Simulation summary

Q: What does TASK give for V_O with 2 added H near the m-HfO2(001)/a-SiO2 interface (m-HfO2 side of interface 1, defect-interface separation 5.9 Å) (remark: one site in one model; a metastable level in HSE06; an unsure charge correction; its depth differs with its charge; the same calculation in HSE06 missed its lab check)?
A: The (-3/-4) charge transition level above the VBM of monoclinic HfO2 is 5.22 eV.